{"compound": "CdCl2", "system": "free-standing 2D crystal", "method": "LDA", "calculated band-gap energy [eV]": 3.71}
{"compound": "ScGaAlBP4", "space_group": "Pm", "system": "1 + 1 superlattice", "method": "GW (G₀W₀@PBEsol)", "calculated band-gap energy [eV]": 1.13}